| Compound | Symmetry | Case | Theory | Remark | Result | expt. |
|---|---|---|---|---|---|---|
| zincblende Ge0.5Si0.5 | - | temperature: 300, mass of: Si, mass: 72.6 | Boltzmann equation in r2SCAN, with Si's mass set to 72.6 | - | average lattice thermal conductivity at 300 K (BTE, r2SCAN) with the atomic mass of one element changed 79.43 W m-1 K-1; r2SCAN Boltzmann-transport lattice thermal conductivity κl along the best-conducting direction at 300 K after mass substitution on one element 79.43 W m-1 K-1; lowest directional κL at 300 K (r2SCAN, phonon BTE, mass of one element altered) 79.43 W m-1 K-1; r2SCAN-BTE phonon thermal conductivity anisotropy factor (highest/lowest direction) at 300 K after changing the atomic mass of one element 1.00; isotopically pure average lattice thermal conductivity at 300 K (r2SCAN, BTE, one element's mass changed) 88.36 W m-1 K-1; average phonon linewidth-to-frequency ratio at 300 K from the r2SCAN Boltzmann transport equation with the mass of one element modified 0.32 % | - |
| MgV2B6 | P6/mmm, No. 191 | - | DFT-r2SCAN | - | ρ_calc 4.23 g cm⁻³; formation energy with respect to competing phases 27 meV per atom; atomization energy per atom 5.91 eV atom⁻¹; N(EF) 0.36 per eV per atom | - |
| zinc-blende CdTe | F-43m | temperature: 300 | DFT-PBEsol | - | κL along the c axis at 300 K from the phonon BTE with PBEsol 6.02 W m-1 K-1 | thermal conductivity = 0.06 W/(cm K) (zincblende) |
| CdBe4Te5 | P-4m2, No. 115 | temperature: 300 | r2SCAN+rVV10 | - | lattice thermal conductivity along [001] at 300 K obtained by solving the BTE with r2SCAN force constants 3.88 W m-1 K-1 | - |
| KHg2AlTe4 | P3_121, No. 152 | temperature: 200 | Boltzmann equation in r2SCAN | - | Tr(κL)/3 at 200 K from DFT (r2SCAN) and the Boltzmann transport equation 0.36 W m-1 K-1; lowest directional κL at 200 K (r2SCAN, phonon BTE) 0.21 W m-1 K-1; κph anisotropy ratio (max/min, 200 K, r2SCAN-BTE) 2.07; mean relative phonon linewidth at 200 K (BTE, r2SCAN) 3.20 %; wave-like tunneling fraction of the lattice thermal conductivity at 200 K from the Boltzmann transport equation with r2SCAN 22.00 % | - |
| MgCrP2O7 | C2, No. 5 | - | r2SCAN+U | the magnetic order is undecided | maximum local moment m_max 3.21 μ_B; μ0M 0.00 T; energy gain of the FM state over the most stable alternative spin configuration 0.0 meV per magnetic atom | - |
| delafossite AgFeO2 | R-3m, No. 166 | temperature: 300 | r2SCAN+U | without scattering by spins | phonon thermal conductivity κph in the direction where it is highest, from the Boltzmann equation with r2SCAN+U at 300 K 27.09 W m-1 K-1; average κL at 300 K without isotope scattering (r2SCAN+U, phonon BTE) 20.78 W m-1 K-1; κph,a (300 K, r2SCAN+U BTE) 17.34 W m-1 K-1; r2SCAN+U phonon thermal conductivity in the b direction at 300 K from the Boltzmann transport equation 17.34 W m-1 K-1; κL along c at 300 K (r2SCAN+U, phonon BTE) 27.09 W m-1 K-1 | - |
| Na7BiMg2HgTeO12 | C2, No. 5 | - | DFT-r2SCAN | - | largest principal value of the r2SCAN BTE lattice thermal conductivity tensor at 300 K 2.05 W m-1 K-1 | - |
| Rb4Pd | P-3m1, No. 164 | - | DFT-r2SCAN | - | modulus of rigidity 2 GPa; Young's modulus (Y) 4 GPa | - |
| PbSiF6 | C2/c | - | the Bethe-Salpeter equation (on r2SCAN's bands) | - | Bethe-Salpeter binding energy Eb of the first singlet exciton 1.141 eV; first bright exciton energy above S1 0.000 meV; energy of the first non-dark singlet exciton relative to the lowest singlet 0.000 meV; total oscillator strength f_tot of the first bright exciton 7.51 per nm³; f_osc (first bright exciton, optimal polarization) 22.5 per nm³; singlet–triplet energy gap ΔEST 984.9 meV | - |
| LaB3O6 | R3, No. 146 | gap: G0W0 | r2SCAN with the gap of G0W0 from r2SCAN, with independent particles | - | largest principal refractive index in the long-wavelength limit 1.75; Wemple–DiDomenico oscillator energy 16.0 eV | - |
| YNiAl2 (1 7 0) | Cmcm, No. 63 | non-spin-polarized | DFT-r2SCAN | - | surface formation energy 1.6 J/m² | - |
| ScTa3O6 | P-62m | - | DFT-r2SCAN | - | modulus of rigidity 109 GPa; Young's modulus (Y) 274 GPa | - |
| TlGdTi2O6 | Pmn2_1, No. 31 | - | DFT-r2SCAN | - | ρ_calc 7.63 g cm⁻³; formation energy with respect to competing phases 141 meV per atom; atomization energy per atom 6.21 eV atom⁻¹ | - |
| PdIn | P2_13, No. 198 | - | r2SCAN+rVV10 | - | transport spin polarization (negative if minority spins dominate) 0.00 %; vF (rms) 7.80 10⁵ m/s; lowest plasma frequency ωp along any direction 5.37 eV; ρλ 14.1 10⁻¹⁶ Ω m²; resistivity–mean free path product along the most favorable axis 14.1 10⁻¹⁶ Ω m²; ρλ figure of merit along the least favorable axis 14.1 10⁻¹⁶ Ω m² | - |
| ordered Ge0.125Si0.875C | P-3m1, No. 164 | - | DFT-r2SCAN | - | bulk elastic modulus 219 GPa | - |
| Ag2Cd2GaAsTe6 | Cm, No. 8 | - | TASK | - | theoretical min. direct gap minus Eg (TASK mGGA) 0.01 eV | - |
| chalcopyrite CuBS2 | - | - | r2SCAN+rVV10 | - | volume per atom 14 Å³ per atom | - |
| NaPdAl4As2 | R-3m, No. 166 | - | DFT-r2SCAN | - | net magnetic moment μ 0.0 Bohr magnetons per atom | - |
| LaNdO2Te | I4mm, No. 107 | temperature: 300 | DFT-r2SCAN | - | largest principal value of the r2SCAN BTE lattice thermal conductivity tensor at 300 K 9.52 W m-1 K-1; direction-averaged phonon thermal conductivity of the isotopically pure crystal at 300 K from the Boltzmann transport equation with r2SCAN 7.77 W m-1 K-1; four-phonon scattering fraction for heat-carrying modes at 300 K from the Boltzmann transport equation with r2SCAN 12.9 %; mean free path above which phonons carry half of the heat at 300 K (Boltzmann transport, r²SCAN) 20.7 nm; aa component of the lattice thermal conductivity tensor at 300 K (BTE with r2SCAN force constants) 9.52 W m-1 K-1; r2SCAN lattice thermal conductivity κL in the b direction at 300 K from the phonon Boltzmann equation 9.52 W m-1 K-1 | - |
| La3YO6 | R-3, No. 148 | - | DFT-HSE06 | - | E_form -3.6 eV atom⁻¹ | - |
| LiCu3HfTiO6 | C2, No. 5 | - | DFT-HSE06 | - | theoretical minimum direct band gap 2.84 eV; ρ_calc 5.98 g cm⁻³ | - |
| Sc4ZrAu5 | R-3m, No. 166 | - | DFT-r2SCAN | - | ρ_calc 10.69 g cm⁻³; atomization energy per atom 4.67 eV atom⁻¹; N(EF) 0.669 per eV per atom | - |
| Mg2B2O | R-3m, No. 166 | spin-orbit: if heavy | anisotropic Eliashberg theory in r2SCAN | - | superconducting transition temperature from anisotropic Eliashberg theory in r2SCAN, including any correction for spin-orbit coupling 34.3 K | - |